Calculated properties

A neutral nitrogen vacancy (V_N) in Ta5N6 [P63/mcm] (removed N referred to the pure element) was studied in RPBE on rescaled r2SCAN geometries (remark: not checked against measurements; the real crystal is probably full of vacancies, unlike this ideal one), where its ΔEf equals 1.98 eV.